Simulation summary

We ran DFT (r2SCAN) on substitutional boron on the oxygen site (BO) in ordered inverse spinel zinc orthostannate (P4<sub>1</sub>22, No. 91) (8d lattice site, coordination shell of 2 zinc and 2 tin atoms, mean neighbour distance 2.11 Å) and found that its boron Bader net charge at a total defect charge of +5 is 2.40 e and its boron Bader net charge at a total defect charge of +3 is 2.40 e.